At the r2SCAN+rVV10 level, the (001) surface of Ge2ON2 (space group Cmc21) (remark: may be polar) shows a surface formation energy of 2.09 J/m^2. According to r2SCAN+rVV10, Bi2Cr5O18 (space group P1, #1) has a formation energy per atom of -1.67 eV atom⁻¹. At the r2SCAN level, CaY2Zr2C3 (space group P63/mmc, #194) shows a mass density of 4.67 g/cm³, a ΔE vs. competing phases of 63 meV per atom, a crystal binding energy relative to isolated atoms of 6.16 eV atom⁻¹ and an electronic density of states at the Fermi level N(EF) of 0.34 per eV per atom. According to r2SCAN, Ni3InSnS2 (space group R-3m, #166) has a formation energy per atom of -0.42 eV atom⁻¹. According to r2SCAN, LaTaN2 (space group R-3m) has an average volume per atom of 13.4 Å3/atom. At the r2SCAN level, Ti4Nb2N7 (space group P-3m1) shows an average volume per atom of 9.9 Å3/atom. According to r2SCAN, the (100) surface plane of antiperovskite Mg3BiN (remark: may be polar) has a surface formation energy of 1.01 J/m^2. According to r2SCAN, Nd3MgAlS7 (space group P63) has a formation energy per atom of -2.06 eV atom⁻¹. According to r2SCAN, the (001) surface plane of HfGe2 (space group Pmmn, #59) has a surface formation energy of 1.00 J/m^2. According to r2SCAN, KPt6Si4 (space group P6/mmm, #191) has a formation energy per atom of -0.53 eV atom⁻¹. According to G0W0 from r2SCAN, BiO(IO3) (space group Pca21, #29) has a calculated Eg (G0W0) of 3.97 eV. In experiments on it, the optical gap is 3.17 eV (powder, indirect, hydrothermal 72 h, 52 nm crystallites, diffuse reflectance Tauc plot). At the r2SCAN level, the (40-3) surface plane of Ti9N7 (space group C2/m, #12) shows a work function φ of 3.07 eV. According to r2SCAN+U, NiAl2O4 (space group Imma, #74) has a mass density of 4.51 g/cm³ and a ΔE vs. competing phases of 20 meV per atom. As measured, NiAl2O4 (cubic, Fd-3m) has a density of 4.45 g/cm³ (theoretical density). According to r2SCAN, Sc4Hf2C5 (space group P2/m) has an average volume per atom of 14.0 Å3/atom. At the r2SCAN+rVV10 level, CsLiBa2Th4N3F13 (space group Cmmm, #65) shows a B0 of 96 GPa. According to r2SCAN, Co2Ni2N (space group Pmma, #51) has a formation energy per atom of 0.08 eV atom⁻¹. According to r2SCAN, Mn2C (space group Pbcn) has a site magnetic moment (max.) of 2.56 Bohr magnetons, a saturation magnetization of 1.98 T, an unsigned degree of spin polarisation at EF of 27 % and an energy of the lowest non-ferromagnetic order relative to the ferromagnetic state of 10 meV per magnetic atom. According to r2SCAN, CaZn2AsN (space group Cmcm, #63) has an average volume per atom of 16.5 Å3/atom. At the HSE06 level, alpha-PbO2-type SnO2 (space group Pbcn) shows a formation energy per atom of -1.67 eV atom⁻¹. In experiments on SnO2 (tetragonal, P42/mnm), the formation enthalpy is -580.7 kJ/mol (298 K). According to r2SCAN, La7Au3 (space group P63mc, #186) (remark: the magnetic order is undecided) has a magnetization M of 0.07 μ_B/atom. At the r2SCAN level, MgZn2AlN3 (space group R3m) shows an elastic shear modulus of 82 GPa and an E of 210 GPa. According to r2SCAN+rVV10, K2Zn(N3)N (space group I4/m, #87) has a formation energy per atom of -0.09 eV atom⁻¹. According to r2SCAN, K2AcF5 (space group Cmcm, #63) has a B0 of 27 GPa. According to r2SCAN, the (11-1) surface plane of Cu3POSe3 (space group Cm, #8) has a surface formation energy of 0.31 J/m^2.